hybrid DFT (HSE06) gives C on B's site next to N on B's site in h-BN (P63/mmc) (at the measured lattice, charge 0, spin 1/2, about C1 symmetry, nucleus: B with 3 N at 1.43 to 1.44 Å, 2.42 Å from the atom with the most spin, the lower in isotropic coupling's size of 2 such) (remark: in a test radical the isotropic part was over 25% off the all-electron value) a principal ¹¹B hyperfine value (smallest in size) of 11.8 MHz, a principal ¹¹B hyperfine value (middle in size) of 13.0 MHz, a principal ¹¹B hyperfine value (largest in size) of 19.3 MHz and a core-polarization part of the isotropic ¹¹B hyperfine coupling of -1.10 MHz.